Computed values

BEEF-vdW predicts that Rh3Ni3Ru2Al8 (space group P4/mmm) has a density of states within about 0.4 eV of the Fermi energy of 0.366 states/eV per atom.
r2SCAN meta-GGA predicts that NbMoRuCo$_{3}$ (space group R3m) has an atomic volume of 13.3 Å3/atom.
DFT-LDA gives UCo$_{4}$Pb (space group F-43m) a density of states within about 0.2 eV of the Fermi energy of 1.116 states/eV per atom.
mTASK predicts that zinc indium selenide (space group P-42m) has an average electron effective mass of 0.20 m0.
DFT (PBEsol) predicts that Pt$_{3}$Cu$_{2}$Al (space group Cmmm) has a ΔH$_{f}$ of -0.53 eV per atom.
r²SCAN+rVV10+SOC predicts that Sn$_{4}$Ta$_{4}$TeSe$_{3}$ (space group I4mm) has a ΔH$_{f}$ of -0.05 eV per atom.
PBEsol+DMFT predicts that iron monoarsenide (space group I4$_{1}$md) has a maximum PM-phase persistent d-shell moment of 1.212 μB, a largest instantaneous d-shell moment m$_{inst}$ of 2.047 μB and a quasiparticle mass enhancement of 2.617.
DD-r²SCANH predicts that CsMnSb (space group P4/nmm) (with the lattice vectors of RbMnSb) has a calculated band gap E$_{g}$ of 1.25 eV.